DFT results

| formula | system | theory | remark | activation energy of the vacancy hop relative to that of Ti itself (difference in barriers minus vacancy binding) [eV] |
|---|---|---|---|---|
| Ge on Ti's site in amorphous TiSi | mean over sites | r²SCAN | not checked against measurements; a learned potential made the glass; some hops differ from the host atom's; only 2 sites gave a value; sites were chosen for an easy hop of the host's atom | -0.06 |